First-principles data

When an O atom (in C6H17HfN2O2; bonded to O and Hf) of the adsorbed product of the step O-Hf(NEtMe)3* + H2O2 → O-Hf(NEtMe)2(OOH)* + HNEtMe (earlier: Hf(NEtMe)4 binds at O-H and loses NEtMe as HNEtMe) on α-cristobalite SiO<sub>2</sub>(101) with 4.9 Q³ silanols/nm² (adsorbed at a surface density of 0.61 × 10¹⁴ per cm²) is calculated with PBEsol ΔSCF on r2SCAN+rVV10 geometries (remark: its lab check passed, but had no case like this; the product may have lower forms; less sure, as electrons probably drifted into a level that the hole pulls down), the oxygen 1s ionisation energy referred to the adsorbate-free surface's vacuum level after calibration against a single measured line is 537.50 eV and the O 1s binding energy shift relative to the substrate peak is -0.45 eV.